Calculated properties

Compound, Symmetry, Case, Functional, Result
Ta5V5Cu2, Pmma, 2 + 2 superlattice, r²SCAN, density 11.78 g/cm³; mean distance to the nearest neighbour 2.554 Å; lattice constant a 4.524 Å; lattice constant b 9.143 Å; lattice constant c 8.772 Å; mean distance from V to its 14 nearest neighbours 2.832 Å
LiSePS, Pm, -, GGA-PBEsol, density 3.348 g/cm³; mean distance to the nearest neighbour 2.286 Å; lattice constant a 3.748 Å; lattice constant b 3.593 Å; lattice constant c 5.498 Å; β of the conventional cell 93.94 °